| Formula | Space group | Theory | Elastic modulus C13 [GPa] | Elastic modulus C33 [GPa] | Elastic modulus C44 [GPa] | Poisson's ratio (Voigt–Reuss–Hill average) | Longitudinal sound velocity vl (polycrystalline) [km s⁻¹] | Polycrystalline shear wave velocity [km s⁻¹] |
|---|---|---|---|---|---|---|---|---|
| AlCu | P63/mmc, no. 194 | r2SCAN | 75.86 | 268.3 | 56.43 | 0.294 | 6.037 | 3.258 |